Computed values

Calculations on Cl_Te (site 6 of 7) in rhombohedral CdZn₆Te₇ [R3m, No. 160] (4.76% Cl) with DFT-r2SCAN yield a lattice parameter along the a axis of 4.366 angstrom, a unit-cell edge length c of 75.01 angstrom, an average distance from the impurity site to the 4 nearest atoms of 2.708 angstrom and a ΔV_atom/V_atom of 0.041 %.